Task: estimate the PBEsol on HSE06 geometries result for an O vacancy (charge 0; 0.6 Å into the amorphous SiO2 from the SiO2/HfO2 interface nearest the channel's upper face; nearest its centre are Si at 1.5 Å, O at 2.2 Å and Hf at 2.3 Å) in a stack of HfO2/SiO2 on Si(110) (remark: atoms' shifts narrowly missed their lab check; one small model of the interface).
Answer: initial-state O 1s XPS shift produced by the defect at a single atomic site 2.9 Å from its center 0.01 eV, initial-state O 1s XPS shift produced by the defect at a single atomic site 3.1 Å from its center 0.10 eV, defect-induced O 1s core-level binding energy shift (initial-state approximation, mean of 2 atoms at 3.2 Å from the defect centre) -0.03 eV, initial-state Si 2p XPS shift produced by the defect at a single atomic site 3.4 Å from its center 0.01 eV, initial-state O 1s XPS shift produced by the defect at a single atomic site 3.4 Å from its center -0.11 eV and initial-state Si 2p XPS shift produced by the defect at a single atomic site 3.5 Å from its center -0.15 eV

Q: What does PBEsol on HSE06 geometries give for an O vacancy (charge 0; 5.5 Å into the amorphous SiO2 from the interface; nearest its centre are Si at 1.3 Å, Si at 1.4 Å and O at 2.2 Å) in a stack of SiO2 on GaN(1-100) (remark: atoms' shifts narrowly missed their lab check; one small model of the interface)?
A: The initial-state O 1s XPS shift produced by the defect at a single atomic site 2.7 Å from its center is 0.04 eV, the initial-state Si 2p XPS shift produced by the defect at a single atomic site 3.5 Å from its center is 0.11 eV, the initial-state Si 2p XPS shift produced by the defect at a single atomic site 3.6 Å from its center is 0.07 eV, the defect-induced O 1s core-level binding energy shift (initial-state approximation, mean of 2 atoms at 3.6 Å from the defect centre) is 0.06 eV, the initial-state O 1s XPS shift produced by the defect at a single atomic site 3.7 Å from its center is -0.03 eV and the initial-state Si 2p XPS shift produced by the defect at a single atomic site 3.8 Å from its center is -0.06 eV.

Task: estimate the PBEsol on HSE06 geometries result for interstitial H (charge +1; 1.0 Å into the amorphous InGaZnO4 from the interface; nearest its centre are H at 0.0 Å, O at 1.0 Å and O at 2.0 Å) in a stack of a-HfO2 on a-InGaZnO4 (remark: atoms' shifts narrowly missed their lab check; one small model of the interface).
Answer: initial-state O 1s XPS shift produced by the defect at a single atomic site 2.7 Å from its center 0.07 eV, initial-state Zn 2p XPS shift produced by the defect at a single atomic site 2.7 Å from its center 0.20 eV, initial-state Hf 4f XPS shift produced by the defect at a single atomic site 2.8 Å from its center 0.31 eV, initial-state Hf 4f XPS shift produced by the defect at a single atomic site 2.9 Å from its center 0.31 eV, initial-state O 1s XPS shift produced by the defect at a single atomic site 2.9 Å from its center 0.17 eV and defect-induced O 1s core-level binding energy shift (initial-state approximation, mean of 2 atoms at 3.0 Å from the defect centre) 0.13 eV

Q: What does PBEsol on HSE06 geometries give for an O vacancy (charge +2; 3.9 Å into the amorphous SiO2 from the interface at the Si face (0001) of 4H-SiC; nearest its centre are O at 2.3 Å, Si at 2.3 Å and Si at 2.5 Å) in a stack of nitrided SiO2 on the 4H-SiC{0001} faces (remark: atoms' shifts narrowly missed their lab check; one small model of the interface)?
A: The initial-state O 1s XPS shift produced by the defect at a single atomic site 3.9 Å from its center is 0.80 eV, the initial-state Si 2p XPS shift produced by the defect at a single atomic site 4.0 Å from its center is 1.70 eV, the initial-state Si 2p XPS shift produced by the defect at a single atomic site 4.1 Å from its center is 1.53 eV and the initial-state Si 2p XPS shift produced by the defect at a single atomic site 4.2 Å from its center is 0.66 eV.

Task: estimate the PBEsol on HSE06 geometries result for an O vacancy with added N (charge 0; spin moment 1 μB; 2.2 Å into the amorphous InGaZn4O7 from the interface; nearest its centre are N at 0.0 Å, Zn at 1.9 Å and Zn at 1.9 Å) in a stack of a-Al2O3 on a-InGaZn4O7 (remark: atoms' shifts narrowly missed their lab check; one small model of the interface).
Answer: initial-state O 1s XPS shift produced by the defect at a single atomic site 3.1 Å from its center 0.17 eV, defect-induced O 1s core-level binding energy shift (initial-state approximation, mean of 2 atoms at 3.2 Å from the defect centre) -0.07 eV, initial-state O 1s XPS shift produced by the defect at a single atomic site 3.3 Å from its center -0.03 eV, mean defect-induced chemical shift of the oxygen 1s binding energy (initial state, 4 atoms, lower-valued of 2 environments at 3.5 Å from the defect centre) -0.04 eV, initial-state O 1s BE shift due to the defect for the atom with the higher of 2 distinct values 3.5 Å from its center 0.07 eV and initial-state Al 2p XPS shift produced by the defect at a single atomic site 3.6 Å from its center 0.07 eV

Q: What does PBEsol on HSE06 geometries give for a Si dangling bond (backed by three Si, a centre of the Pb family) with P in place of the Si (charge 0; 0.9 Å into the Si from the interface; nearest its centre are P at 0.0 Å, Si at 2.2 Å and Si at 2.3 Å) in a stack of Si4O5N2 on Si(001) (remark: atoms' shifts narrowly missed their lab check; one small model of the interface)?
A: The defect-induced O 1s core-level binding energy shift (initial-state approximation, mean of 2 atoms at 3.8 Å from the defect centre) is 0.00 eV and the initial-state O 1s XPS shift produced by the defect at a single atomic site 3.9 Å from its center is 0.02 eV.

Task: estimate the PBEsol on HSE06 geometries result for an O vacancy with added 2 H (charge +4; 0.7 Å into the amorphous HfO2 from the interface; nearest its centre are O at 0.4 Å, H at 0.7 Å and Zn at 2.0 Å) in a stack of a-HfO2 on a-In3GaZn2O8 (remark: atoms' shifts narrowly missed their lab check; one small model of the interface; includes a wider rearrangement of the stack; the passivant doesn't stay bonded at the defect).
Answer: initial-state O 1s core-level shift (CLS) in binding energy due to the defect for a single atom at 2.7 Å from its centre (lower in value of 2 inequivalent sites there) 0.45 eV, initial-state O 1s BE shift due to the defect for the atom with the higher of 2 distinct values 2.7 Å from its center 0.73 eV, initial-state O 1s XPS shift produced by the defect at a single atomic site 2.9 Å from its center 0.37 eV, initial-state O 1s XPS shift produced by the defect at a single atomic site 3.0 Å from its center 1.36 eV, initial-state Hf 4f XPS shift produced by the defect at a single atomic site 3.4 Å from its center 0.54 eV and initial-state In 3d XPS shift produced by the defect at a single atomic site 3.5 Å from its center 0.60 eV

Task: estimate the PBEsol on HSE06 geometries result for an O vacancy with added S (charge +6; 0.3 Å into the amorphous InGa3Zn2O8 from the interface; nearest its centre are S at 0.0 Å, O at 1.5 Å and O at 1.6 Å) in a stack of a-Al2O3 on a-InGa3Zn2O8 (remark: atoms' shifts narrowly missed their lab check; one small model of the interface; includes a wider rearrangement of the stack; an unsure alignment; atoms move off their sites; the passivant doesn't stay bonded at the defect).
Answer: initial-state O 1s XPS shift produced by the defect at a single atomic site 1.5 Å from its center 2.26 eV, initial-state O 1s core-level shift (CLS) in binding energy due to the defect for a single atom at 1.6 Å from its centre (lower in value of 2 inequivalent sites there) 2.03 eV, initial-state O 1s BE shift due to the defect for the atom with the higher of 2 distinct values 1.6 Å from its center 2.11 eV, initial-state O 1s XPS shift produced by the defect at a single atomic site 2.6 Å from its center 0.32 eV, initial-state Ga 2p XPS shift produced by the defect at a single atomic site 2.7 Å from its center 0.65 eV and initial-state O 1s XPS shift produced by the defect at a single atomic site 3.0 Å from its center 0.05 eV

Q: What does PBEsol on HSE06 geometries give for an O vacancy (charge +2; 2.8 Å into the amorphous ZrO2 from the interface; nearest its centre are O at 1.6 Å, O at 1.6 Å and Zr at 1.6 Å) in a stack of a-ZrO2 on a-SiO2 (remark: atoms' shifts narrowly missed their lab check; one small model of the interface; includes a wider rearrangement of the stack; atoms move off their sites)?
A: The defect-induced O 1s core-level binding energy shift (initial-state approximation, mean of 2 atoms at 1.6 Å from the defect centre) is 0.46 eV, the initial-state Zr 3d XPS shift produced by the defect at a single atomic site 1.6 Å from its center is 0.25 eV, the initial-state Zr 3d XPS shift produced by the defect at a single atomic site 2.3 Å from its center is 0.05 eV, the initial-state O 1s XPS shift produced by the defect at a single atomic site 2.4 Å from its center is 0.76 eV, the initial-state O 1s XPS shift produced by the defect at a single atomic site 2.5 Å from its center is 0.41 eV and the initial-state Zr 3d XPS shift produced by the defect at a single atomic site 2.7 Å from its center is 0.84 eV.

Task: estimate the PBEsol on HSE06 geometries result for an O vacancy (charge +2; 5.7 Å into the amorphous ZrO2 from the interface; nearest its centre are O at 0.8 Å, Zr at 1.8 Å and O at 2.0 Å) in a stack of a-ZrO2 on a-Al2O3 (remark: atoms' shifts narrowly missed their lab check; one small model of the interface; includes a wider rearrangement of the stack).
Answer: initial-state O 1s XPS shift produced by the defect at a single atomic site 3.5 Å from its center 0.29 eV, initial-state O 1s core-level shift (CLS) in binding energy due to the defect for a single atom at 3.7 Å from its centre (lower in value of 2 inequivalent sites there) 0.46 eV, initial-state O 1s BE shift due to the defect for the atom with the higher of 2 distinct values 3.7 Å from its center 0.76 eV, initial-state O 1s XPS shift produced by the defect at a single atomic site 3.8 Å from its center -0.49 eV and initial-state O 1s XPS shift produced by the defect at a single atomic site 3.9 Å from its center 0.25 eV

Q: What does PBEsol on r²SCAN geometries give for H on O's site (2.0 Å into the monoclinic HfO2(010) from the electrode's outer plane; nearest its centre are H at 0.0 Å, O at 1.0 Å and O at 1.5 Å) in a stack of stack of HfO2 (monoclinic, (010) orientation) between TiN(001) electrodes with its oxygen content raised by 7.5 atoms/nm² (remark: atoms' shifts narrowly missed their lab check; one small model of the interface; includes a wider rearrangement of the stack; atoms move off their sites)?
A: The initial-state O 1s XPS shift produced by the defect at a single atomic site 1.0 Å from its center is 0.61 eV, the initial-state O 1s XPS shift produced by the defect at a single atomic site 1.5 Å from its center is -0.64 eV, the initial-state O 1s XPS shift produced by the defect at a single atomic site 2.5 Å from its center is 0.20 eV, the initial-state N 1s XPS shift produced by the defect at a single atomic site 2.5 Å from its center is 0.28 eV, the initial-state Ti 2p XPS shift produced by the defect at a single atomic site 2.5 Å from its center is -0.04 eV and the initial-state Ti 2p XPS shift produced by the defect at a single atomic site 2.7 Å from its center is 0.22 eV.

Q: What does PBEsol on HSE06 geometries give for an O vacancy (charge 0; 4.5 Å into the orthorhombic Hf0.5Zr0.5O2 from the interface; nearest its centre are Hf at 2.1 Å, Zr at 2.1 Å and Hf at 2.3 Å) in a stack of orthorhombic Hf0.5Zr0.5O2(100) on amorphous SiO2 (remark: atoms' shifts narrowly missed their lab check; one small model of the interface; the alloy is an ordered stand-in)?
A: The mean initial-state O 1s core-electron binding energy shift (ΔCEBE) induced by the defect on 2 atoms lying 2.8 Å from its centre, the higher in value of 2 classes at that radius is 0.11 eV, the initial-state O 1s XPS shift produced by the defect at a single atomic site 3.0 Å from its center is 0.03 eV, the initial-state Zr 3d XPS shift produced by the defect at a single atomic site 3.1 Å from its center is -0.09 eV, the initial-state O 1s XPS shift produced by the defect at a single atomic site 3.2 Å from its center is 0.01 eV, the initial-state O 1s XPS shift produced by the defect at a single atomic site 3.4 Å from its center is -0.01 eV and the initial-state Zr 3d XPS shift produced by the defect at a single atomic site 3.4 Å from its center is -0.03 eV.

Q: What does PBEsol on r²SCAN geometries give for an O vacancy (4.4 Å into the monoclinic HfO2(010) from the electrode's outer plane; nearest its centre are Hf at 2.1 Å, Hf at 2.1 Å and Hf at 2.2 Å) in a stack of Mo(110)/monoclinic HfO2(010)/Mo(110) with an excess of 5.6 O atoms nm⁻² (remark: atoms' shifts narrowly missed their lab check; one small model of the interface)?
A: The defect-induced O 1s core-level binding energy shift (initial-state approximation, mean of 3 atoms at 2.6 Å from the defect centre) is 0.12 eV, the defect-induced O 1s core-level binding energy shift (initial-state approximation, mean of 2 atoms at 2.9 Å from the defect centre) is 0.02 eV, the initial-state O 1s XPS shift produced by the defect at a single atomic site 3.0 Å from its center is 0.01 eV, the initial-state O 1s XPS shift produced by the defect at a single atomic site 3.4 Å from its center is 0.00 eV, the initial-state O 1s XPS shift produced by the defect at a single atomic site 3.5 Å from its center is -0.03 eV and the defect-induced O 1s core-level binding energy shift (initial-state approximation, mean of 2 atoms at 3.6 Å from the defect centre) is 0.00 eV.

Q: What does PBEsol on r²SCAN geometries give for interstitial N (1.4 Å outside the electrode's outer plane that the polarization points away from; nearest its centre are N at 0.0 Å, Ti at 2.0 Å and Ti at 2.1 Å) in a stack of orthorhombic Hf0.5Zr0.5O2 between TiN(111) electrodes with 5.6 more O per nm² (remark: atoms' shifts narrowly missed their lab check; one small model of the interface; the oxide has a head-to-head domain wall; includes a wider rearrangement of the stack; atoms move off their sites)?
A: The initial-state O 1s XPS shift produced by the defect at a single atomic site 3.3 Å from its center is -0.21 eV and the initial-state O 1s XPS shift produced by the defect at a single atomic site 3.4 Å from its center is -0.39 eV.

Q: What does PBEsol on HSE06 geometries give for a Si dangling bond (backed by two Si and one Ge, a centre of the Pb family) (charge -1; 0.7 Å into the Si0.75Ge0.25 from the interface; nearest its centre are Si at 0.0 Å, Si at 2.3 Å and Si at 2.3 Å) in a stack of SiO2 on Si0.75Ge0.25(001) strained to Si (remark: atoms' shifts narrowly missed their lab check; one small model of the interface; the alloy is an ordered stand-in)?
A: The initial-state O 1s BE shift due to the defect for the atom with the higher of 2 distinct values 3.5 Å from its center is -0.32 eV, the defect-induced Si 2p core-level binding energy shift (initial-state approximation, mean of 3 atoms at 3.7 Å from the defect centre) is -0.36 eV, the defect-induced O 1s core-level binding energy shift (initial-state approximation, mean of 2 atoms at 3.9 Å from the defect centre) is -0.34 eV, the initial-state Ge 2p XPS shift produced by the defect at a single atomic site 4.1 Å from its center is -0.38 eV, the initial-state Si 2p XPS shift produced by the defect at a single atomic site 4.1 Å from its center is -0.40 eV and the mean defect-induced chemical shift of the silicon 2p binding energy (initial state, 2 atoms, lower-valued of 2 environments at 4.2 Å from the defect centre) is -0.36 eV.

Q: What does PBEsol on r²SCAN geometries give for interstitial O (1.3 Å outside the electrode's outer plane; nearest its centre are O at 0.0 Å, Al at 1.8 Å and W at 2.0 Å) in a stack of amorphous Al2O3 capacitor with W(110) electrodes and 6.2 excess O atoms per nm² (remark: atoms' shifts narrowly missed their lab check; one small model of the interface; the stack has a lower, rebuilt form)?
A: The initial-state O 1s XPS shift produced by the defect at a single atomic site 3.5 Å from its center is 0.16 eV, the initial-state W 4f XPS shift produced by the defect at a single atomic site 3.5 Å from its center is -0.03 eV, the initial-state W 4f XPS shift produced by the defect at a single atomic site 3.6 Å from its center is 0.06 eV and the initial-state Al 2p XPS shift produced by the defect at a single atomic site 3.8 Å from its center is -0.02 eV.